Within r2SCAN, Ir_{Co} (next to 12 Co) in intermetallic Co7Ni (space group Fm-3m) (14.3% Ir substitution) is found to have a density of states within about 0.4 eV of the Fermi level of 0.857 states/eV per atom, a spin polarisation near the Fermi level of -65.41 %, a net spin moment of the cell of 13.17 μB and a largest spin moment on one atom of 2.029 μB.
Within r²SCAN+D3(BJ)-ATM, Na_{Li} (site 2 of 3) in Li7TaO6 (lithium tantalum oxide) (space group R3) (site fraction 1/14) (remark: doubtful: it includes the strain energy of another functional's geometry) is found to have a substitution energy of 1.39 eV.
Within N12, Pd_{Rh} in intermetallic HfRhCoIn (space group I-4m2) (site fraction 1/8) is found to have a density of states within about 0.4 eV of the Fermi level of 0.611 states/eV per atom, a spin polarisation near the Fermi level of 0.39 %, a net spin moment of the cell of 0.402 μB and a largest spin moment on one atom of 0.963 μB.
TiRuCoGe (titanium ruthenium cobalt germanide) (space group F-43m) was studied in HISS, where its net magnetic moment equals 0.25 μB per atom.